When Ge-substituted Pca2₁ Hf<sub>0.25</sub>Zr<sub>0.75</sub>O<sub>2</sub>, 6.25% of cation sites (no applied stress, one quasirandom Zr<sub>23</sub>Hf<sub>7</sub>Ge<sub>2</sub>O<sub>64</sub> supercell, single-domain homogeneous reversal by way of the T phase (P4_2/nmc)) is calculated with HSE06 on r2SCAN+rVV10 geometries, the calculated band gap (at the transition state) is 5.63 eV.
When GaN (wurtzite), Y content 16.7% of cation sites ((0001) film, -3% biaxial strain, one Ga<sub>40</sub>Y<sub>8</sub>N<sub>48</sub> SQS) is calculated with HSE06 on r2SCAN+rVV10 geometries (remark: this method missed its lab check), the calculated band gap (counting any defect levels) is 3.27 eV.
We ran LDA on Pbcn HfO<sub>2</sub> (pinned to the (001) surface mesh of the polar phase at +2% biaxial strain, own lowest-energy film orientation) (remark: not checked against measurements) and found that its calculated band gap is 4.38 eV.
We ran HSE06 on r2SCAN+rVV10 geometries on Fe-doped m-HfO<sub>2</sub> (P21/c), 18.8 cat% Fe, with 4.69% compensating O vacancies (0 GPa, Hf<sub>26</sub>Fe<sub>6</sub>O<sub>61</sub> quasirandom supercell, single configuration) (remark: not checked against measurements) and found that its calculated band gap (counting any defect levels) is 3.29 eV.
We ran r2SCAN+rVV10 on antipolar orthorhombic (Pbca) HfO2 with Si on 12.5% of the cation sites, with the dopants filling adjacent cation planes in turn, normal to the polar phase's a axis (relaxed lattice, Hf<sub>28</sub>Si<sub>4</sub>O<sub>64</sub> simulation cell) (remark: not checked against measurements) and found that its calculated band gap (counting any defect levels) is 4.28 eV.
We ran HSE06 on r2SCAN+rVV10 geometries on wurtzite GaN with Dy on 16.7% of the cation sites (stress-free, one quasi-random Ga40Dy8N48 cell, lowest unconstrained path found for polarization reversal in 48 formula units) (remark: 4f levels left out) and found that its calculated band gap (at the transition state) is 2.84 eV.
We ran HSE06 on r2SCAN+rVV10 geometries on AlN (wurtzite), Sc content 33.3% of cation sites ((0001) layer, -3% biaxial strain, one quasi-random Al<sub>32</sub>Sc<sub>16</sub>N<sub>48</sub> structure, lowest polarization-inversion path found with no constraint on the path, 48 formula units) and found that its calculated band gap (at the transition state) is 4.30 eV.
We ran HSE06 on r2SCAN+rVV10 geometries on polar orthorhombic (Pca21) HfO2 with Si on 6.25% of the cation sites and uncompensated vacancies on 3.12% of the O sites (stress-free, one quasi-random Hf30Si2O62 cell, uniform polarization reversal with oxygen crossing the cation planes, through Pbcm) and found that its calculated band gap (at the transition state) is 1.73 eV.
We ran HSE06 on r2SCAN+rVV10 geometries on Ga,F-codoped polar orthorhombic Hf<sub>0.5</sub>Zr<sub>0.5</sub>O<sub>2</sub> (Pca2₁) with Ga on 3.12% of cation sites and F on 1.56% of anion sites (no applied stress, one quasirandom Zr<sub>16</sub>Hf<sub>15</sub>GaO<sub>63</sub>F supercell, single-domain homogeneous reversal by way of the T phase (P4_2/nmc)) and found that its calculated band gap (at the transition state) is 5.94 eV.
We ran HSE06 on r2SCAN+rVV10 geometries on wurtzite GaN with substitutional Be on 18.8% of cations, charge-compensated by N vacancies on 6.25% of the N sublattice (stress-free, single Ga<sub>39</sub>Be<sub>9</sub>N<sub>45</sub> special quasirandom structure, collective polarization reversal through the hexagonal-BN-like intermediate) and found that its calculated band gap (at the transition state) is 2.13 eV.
When In/Ta-codoped Hf<sub>0.5</sub>Zr<sub>0.5</sub>O<sub>2</sub> in the antipolar Pbca phase, 12.5 cation% In and 12.5 cation% Ta (0 GPa, Hf<sub>12</sub>Zr<sub>12</sub>In<sub>4</sub>Ta<sub>4</sub>O<sub>64</sub> quasirandom supercell, single configuration) is calculated with LDA (remark: not checked against measurements), the calculated band gap (counting any defect levels) is 3.59 eV.
When HfO<sub>2</sub>, tetragonal, S.G. P42/nmc, 25% of cation sites occupied by Ge (0 GPa, Hf<sub>24</sub>Ge<sub>8</sub>O<sub>64</sub> quasirandom supercell, single configuration) is calculated with HSE06 on r2SCAN+rVV10 geometries (remark: not checked against measurements; the tetragonal cell is distorted, and is tetragonal only on average), the calculated band gap (counting any defect levels) is 5.48 eV.
When polar orthorhombic (Pca21) Hf0.5Zr0.5O2 (clamped to the polar phase's (001) plane at -3% biaxial strain, in its own lowest orientation, one quasi-random Hf16Zr16O64 cell) is calculated with HSE06 on r2SCAN+rVV10 geometries (remark: not checked against measurements), the calculated band gap is 5.65 eV.
When HfO<sub>2</sub> in the tetragonal P42/nmc structure with Ca replacing 3.12% of the cations, charge-balanced by vacancies on 1.56% of the O sites (+1% biaxial strain relative to the polar phase's (111) plane, lowest-energy orientation for this phase, one Hf<sub>31</sub>CaO<sub>63</sub> SQS cell) is calculated with HSE06 on r2SCAN+rVV10 geometries (remark: not checked against measurements; the tetragonal cell is distorted, and is tetragonal only on average), the calculated band gap (counting any defect levels) is 5.97 eV.
When layered perovskite Sr<sub>3</sub>Ti<sub>2</sub>O<sub>7</sub> (Ruddlesden-Popper type) with Sn occupying 2 of the Ti sites in every 2 formula units (lowest-energy arrangement identified, zero stress, space group P21/m) is calculated with LDA (remark: not checked against measurements), the calculated band gap is 3.41 eV.
When Y-doped m-ZrO<sub>2</sub> (P21/c), 6.25 cat% Y, with 1.56% compensating O vacancies (+3% biaxial strain relative to the polar phase's (111) plane, lowest-energy orientation for this phase, one Zr<sub>30</sub>Y<sub>2</sub>O<sub>63</sub> SQS cell) is calculated with r2SCAN+rVV10 (remark: not checked against measurements), the calculated band gap (counting any defect levels) is 4.10 eV.
We ran LDA on antipolar orthorhombic (Pbca) HfO2 with Y on 12.5% of the cation sites and compensating vacancies on 3.12% of the O sites, with the dopants filling adjacent cation planes in turn, normal to the polar phase's a axis (stress-free, Hf28Y4O62 cell) (remark: not checked against measurements) and found that its calculated band gap (counting any defect levels) is 3.88 eV.
We ran GGA-PBEsol on tetragonal (P42/nmc) HfO<sub>2</sub> doped with Y on 6.25% of the cation sites, with compensating vacancies on 1.56% and uncompensated vacancies on 3.12% of the O sites (0 GPa, Hf<sub>30</sub>Y<sub>2</sub>O<sub>61</sub> quasirandom supercell, single configuration) (remark: not checked against measurements) and found that its calculated band gap (counting any defect levels) is 1.00 eV.
We ran r2SCAN+rVV10 on rutile-phase TiO<sub>2</sub> with 5 substitutional Zr on the Ti sublattice per 8-formula-unit supercell (one quasi-random cell, stress-free, space group Imm2) (remark: not checked against measurements) and found that its calculated band gap is 2.95 eV.
When silicon-doped HfO<sub>2</sub> in the non-polar orthorhombic Pbcn structure, with Si on 3.12% of cation sites and uncompensated V_O on 3.12% of O sites (0 GPa, Hf<sub>31</sub>SiO<sub>62</sub> quasirandom supercell, single configuration) is calculated with GGA-PBEsol (remark: not checked against measurements), the calculated band gap (counting any defect levels) is 1.25 eV.
When AlN (wurtzite), Zn content 16.7% and Si content 16.7% of cation sites ((0001) film, +1% biaxial strain, one Al<sub>32</sub>Zn<sub>8</sub>Si<sub>8</sub>N<sub>48</sub> SQS) is calculated with HSE06 on r2SCAN+rVV10 geometries (remark: this method missed its lab check), the calculated band gap (counting any defect levels) is 3.92 eV.
When Yb-doped m-Hf<sub>0.5</sub>Zr<sub>0.5</sub>O<sub>2</sub> (P21/c), 12.5 cat% Yb, with 3.12% compensating O vacancies (0 GPa, Hf<sub>14</sub>Zr<sub>14</sub>Yb<sub>4</sub>O<sub>62</sub> quasirandom supercell, single configuration) is calculated with r2SCAN+rVV10 (remark: not checked against measurements; 4f levels left out), the calculated band gap (counting any defect levels) is 3.95 eV.
We ran HSE06 on r2SCAN+rVV10 geometries on cubic rocksalt (B1) GaN with zinc and tantalum substituting 16.7% and 8.33% of the cations, respectively (0 GPa, Ga<sub>36</sub>Zn<sub>8</sub>Ta<sub>4</sub>N<sub>48</sub> quasirandom supercell, single configuration) (remark: this method missed its lab check) and found that its calculated band gap (counting any defect levels) is 2.34 eV.
We ran optB86b-vdW on monolayer GaSe-type AlTe on a polar monolayer of α-In2Se3 (1×1 on 1×1 cells, the polar layer strained to fit, the polar layer's dipole towards GaSe-type AlTe, which lies on its fourfold side) (remark: not checked against measurements) and found that its calculated band gap is 0.94 eV.
We ran r²SCAN on indium-doped AlN, hexagonal BN-like polymorph with planarity enforced, 33.3% cation-site doping (epitaxially strained to the (0001) plane of the wurtzite phase at 0% biaxial strain, single Al<sub>32</sub>In<sub>16</sub>N<sub>48</sub> SQS) (remark: the same calculation in HSE06 missed its lab check) and found that its calculated band gap (counting any defect levels) is 2.27 eV.
When GaN (wurtzite), Mg content 12.5% and Si content 12.5% of cation sites (zero stress, one Ga<sub>36</sub>Mg<sub>6</sub>Si<sub>6</sub>N<sub>48</sub> SQS supercell, best unconstrained minimum-energy path found for switching 48 f.u.) is calculated with HSE06 on r2SCAN+rVV10 geometries, the calculated band gap (at the transition state) is 2.96 eV.
When HfO<sub>2</sub> in the tetragonal P42/nmc structure with Sc replacing 12.5% of the cations, charge-balanced by vacancies on 3.12% of the O sites (-2% biaxial strain relative to the polar phase's (111) plane, lowest-energy orientation for this phase, one Hf<sub>28</sub>Sc<sub>4</sub>O<sub>62</sub> SQS cell) is calculated with HSE06 on r2SCAN+rVV10 geometries (remark: not checked against measurements; the tetragonal cell is distorted, and is tetragonal only on average), the calculated band gap (counting any defect levels) is 5.96 eV.
We ran r²SCAN on La-doped m-ZrO<sub>2</sub> (P21/c), 6.25 cat% La, with 1.56% compensating O vacancies (+3% biaxial strain relative to the polar phase's (001) plane, lowest-energy orientation for this phase, one Zr<sub>30</sub>La<sub>2</sub>O<sub>63</sub> SQS cell) (remark: not checked against measurements) and found that its calculated band gap (counting any defect levels) is 4.02 eV.
We ran HSE06 on r2SCAN+rVV10 geometries on AlN (wurtzite), Zn content 16.7% and Zr content 16.7% of cation sites ((0001) film, +1% biaxial strain, one Al<sub>32</sub>Zn<sub>8</sub>Zr<sub>8</sub>N<sub>48</sub> SQS) (remark: this method missed its lab check) and found that its calculated band gap (counting any defect levels) is 2.97 eV.
We ran LDA on zinc blende Al<sub>0.75</sub>Sc<sub>0.25</sub>N co-doped with 2.08% Ca and 2.08% Hf on the cation sites (0 GPa, Al<sub>34</sub>Sc<sub>12</sub>HfCaN<sub>48</sub> quasirandom supercell, single configuration) (remark: the same calculation in HSE06 missed its lab check) and found that its calculated band gap (counting any defect levels) is 2.25 eV.
We ran HSE06 on r2SCAN+rVV10 geometries on the 180° domain wall parallel to (21-30) in MgS (wurtzite, P6_3mc) (IDB* with kinks 2.5 u.c. apart, migration step = shift of the existing kinks, +3% biaxial strain ⊥ c) (remark: not checked against measurements; small changes of the gap are unreliable) and found that its calculated band gap (of a single domain, on the supercell's k-mesh) is 4.13 eV, its calculated band gap (with the walls, on the supercell's k-mesh) is 4.10 eV, its valence band edge relative to a single domain's is 0.04 eV and its conduction band edge relative to a single domain's is 0.00 eV.
When Hf<sub>0.5</sub>Zr<sub>0.5</sub>O<sub>2</sub> in the tetragonal P42/nmc structure with Gd replacing 6.25% of the cations, charge-balanced by vacancies on 1.56% of the O sites (-3% biaxial strain relative to the polar phase's (001) plane, lowest-energy orientation for this phase, one Hf<sub>15</sub>Zr<sub>15</sub>Gd<sub>2</sub>O<sub>63</sub> SQS cell) is calculated with r2SCAN+rVV10 (remark: not checked against measurements; 4f levels left out), the calculated band gap (counting any defect levels) is 4.55 eV.